{"formula": "Pd2HfSi2", "sg": "I4/mmm", "xc": "MS1", "density of states within about 0.4 eV of the Fermi level [states/eV per atom]": 0.455}
{"formula": "Os4Mo4V5Ta3", "sg": "P-43m", "xc": "LDA (VWN)", "density of states within about 0.4 eV of the Fermi level [states/eV per atom]": 0.553}
{"formula": "Ti3Ir2NiInAl2", "sg": "Amm2", "case": "neutral Al-on-Ir antisite, 27-atom cell", "xc": "HSE06", "density of states within about 0.4 eV of the Fermi level [states/eV per atom]": 0.277}
{"formula": "GaNi4Sc", "sg": "F-43m", "case": "Co incorporated on the Ni sublattice, 1 of 16 replaced", "xc": "PBEsol", "density of states within about 0.4 eV of the Fermi level [states/eV per atom]": 0.800}
{"formula": "Fe3Se4", "sg": "R-3", "case": "Ni substituting for Fe, 1 in 12", "xc": "r2SCAN", "density of states within about 0.4 eV of the Fermi level [states/eV per atom]": 0.553, "spin polarisation near the Fermi level [%]": -3.33, "net spin moment of the cell [μB]": 29.88, "largest spin moment on one atom [μB]": 2.796}
{"formula": "Al2CuHf", "sg": "P4/mmm", "xc": "LDA", "density of states within about 0.4 eV of the Fermi level [states/eV per atom]": 0.377}
{"formula": "RuPdAs", "sg": "F-43m", "case": "neutral Pd vacancy, 48-atom cell", "xc": "r²SCAN+D3(BJ)-ATM", "density of states within about 0.4 eV of the Fermi level [states/eV per atom]": 0.531}
{"formula": "PdSr2Ba", "sg": "Cmcm", "case": "Hf incorporated on the Sr sublattice, 1 of 12 replaced", "xc": "HSE06", "density of states within about 0.4 eV of the Fermi level [states/eV per atom]": 0.717}
{"formula": "Ti3W2Hf3Si8", "sg": "Pm", "xc": "vdW-DF2", "density of states within about 0.4 eV of the Fermi level [states/eV per atom]": 0.536}
{"formula": "Sr4Pd6Cu2SnSb7", "sg": "Cm", "case": "middle pair", "xc": "r2SCAN", "density of states within about 0.4 eV of the Fermi level [states/eV per atom]": 0.395}
{"formula": "PtAu4", "sg": "I4/m", "case": "neutral Pt interstitial, 30-atom cell", "xc": "HSE06", "density of states within about 0.4 eV of the Fermi level [states/eV per atom]": 0.288}
{"formula": "HfSeTe", "sg": "C2/m", "case": "neutral interstitial H, supercell of 36 atoms", "xc": "optB88-vdW", "density of states within about 0.4 eV of the Fermi level [states/eV per atom]": 0.215}
{"formula": "AlIn6P3As4", "sg": "Cm", "case": "Si incorporated on the As sublattice (site 4 of 4), 1 of 12 replaced", "xc": "MS1", "density of states within about 0.4 eV of the Fermi level [states/eV per atom]": 0.403}
{"formula": "Ir9ZrSc2", "sg": "P4/mmm", "xc": "N12", "density of states within about 0.4 eV of the Fermi level [states/eV per atom]": 0.910}
{"formula": "ZnCuHfMg", "sg": "F-43m", "xc": "r²SCAN+SOC", "density of states within about 0.4 eV of the Fermi level [states/eV per atom]": 0.335}
{"formula": "La4Ni3Bi8", "sg": "P-4m2", "case": "Pb substituting for Bi (site 2 of 4), 1 in 16", "xc": "r2SCAN", "density of states within about 0.4 eV of the Fermi level [states/eV per atom]": 0.647}
{"formula": "HfNb2C2", "sg": "C2/m", "case": "Na substituting for Hf, 1 in 7", "xc": "PBEsol", "density of states within about 0.4 eV of the Fermi level [states/eV per atom]": 0.420}
{"formula": "NiPtCo2Fe2", "sg": "P3m1", "case": "neutral Pt-on-Ni antisite defect, supercell of 36 atoms", "xc": "r2SCAN", "density of states within about 0.4 eV of the Fermi level [states/eV per atom]": 0.570, "spin polarisation near the Fermi level [%]": -56.29, "net spin moment of the cell [μB]": 63.14, "largest spin moment on one atom [μB]": 3.116}
{"formula": "Pt2MgSi2", "sg": "C2/m", "case": "neutral interstitial C, supercell of 30 atoms", "xc": "HSE03", "density of states within about 0.4 eV of the Fermi level [states/eV per atom]": 0.223}
{"formula": "Al4CoRu3", "sg": "P4/mmm", "case": "Ni incorporated on the Co sublattice, 1 of 4 replaced", "xc": "PBEsol", "density of states within about 0.4 eV of the Fermi level [states/eV per atom]": 0.677}
{"formula": "Pt3Co15Mo3NbTa2", "sg": "P1", "xc": "r2SCAN", "density of states within about 0.4 eV of the Fermi level [states/eV per atom]": 0.640, "spin polarisation near the Fermi level [%]": -11.33, "largest spin moment on one atom [μB]": 1.186}
{"formula": "NiRu3", "sg": "P-6m2", "xc": "r²SCAN+rVV10", "density of states within about 0.4 eV of the Fermi level [states/eV per atom]": 0.984}
{"formula": "TiVNi2SiGe3", "sg": "C2/m", "xc": "N12", "density of states within about 0.4 eV of the Fermi level [states/eV per atom]": 0.647}
{"formula": "Mg9In2Al", "sg": "P4/mmm", "case": "neutral Mg vacancy (site 1 of 4), 48-atom cell", "xc": "r²SCAN+SOC", "density of states within about 0.4 eV of the Fermi level [states/eV per atom]": 0.392}